Calculated properties

Compound, Space group, System, Method, Result
thortveitite-type cadmium pyroarsenate, -, -, r2SCAN, density ρ 5.33 g/cm3; decomposition energy ΔEd (compound minus competing phases) 5 meV atom⁻¹
TlScF4, P4/mbm, -, r²SCAN+rVV10, total magnetic moment per atom 0.00 μB/atom
NaRh2H7, "Cmmm, no. 65", "double counting: fixed, kelvin: 600", "PBEsol+DMFT at 600 K with a fixed double counting, paramagnetic", "Eg (DMFT, paramagnetic) 0.0 eV; effective mass enhancement from dynamical mean-field theory 1.1; electronic specific heat coefficient γ per formula unit from dynamical mean-field theory 3.2 mJ/(mol K²); largest PM-state long-lived site magnetic moment along one axis calculated with DMFT 0.1 μ_B; max. local √⟨m_z²⟩ (DMFT) 1.12 μ_B"
Ir2Sn, "Pnma, no. 62", -, PBE, calculated VBM–CBM gap 0.00 eV
Sb2OS2, Pccn, -, r²SCAN+D4, formation enthalpy -0.66 eV per atom
ZrSn2O6, "P4_2/mnm, no. 136", -, r²SCAN+rVV10, modulus of rigidity 97 GPa; elastic modulus 252 GPa
Rb2LiAlF6, "Fm-3m, no. 225", start: r²SCAN, GW (G0W0 from r²SCAN), calculated VBM–CBM gap 12.60 eV
EuBiO4, P2/c, "U: 5, valence: 3", "r²SCAN+U, with Eu³⁺ and U = 5 eV", position of the highest occupied 4f level (r2SCAN+U) -3.4 eV; energy position of the first unoccupied 4f state from r²SCAN+U 2.5 eV
Hf6Pt2O, "I4/mmm, no. 139", -, r2SCAN, density ρ 15.13 g/cm3; crystal binding energy relative to isolated atoms 6.93 eV per atom; density of states at the Fermi level 0.61 per eV per atom
L12 TiRh3, -, -, PBE, total magnetic moment per atom 0.00 μB/atom
Sm2Mn3O8, C2/m, -, r²SCAN+U, formation enthalpy -2.68 eV per atom
pyrite-type nickel diphosphide, -, -, r2SCAN, total magnetic moment per atom 0.00 μB/atom